Computed values

When a (111)-oriented slab of Fe$_{3}$Ge (ca. 8 Å thick, outermost iron exchanged for osmium) is calculated with DFT (PBE), the magnetic moment is 0.87 μB per atom.
We ran r2SCAN meta-GGA on Al5BO in C2 and found that its mean distance from B to its nearest neighbour is 2.126 Å and its mean distance from Al to its nearest neighbour is 1.968 Å.
When the (1 0 0) surface plane of tetragonal HfCdAs$_{2}$O$_{8}$ in I$\bar{4}$m2, tetragonal (film thickness 3.4 Å) is calculated with DFT (PBE), the ionization energy is 6.90 eV.
We ran LAK on a (110) film of KNaH2 (about 10 Å thick ({100} on the underlying cubic axes)) and found that its calculated smallest direct gap is 3.584 eV.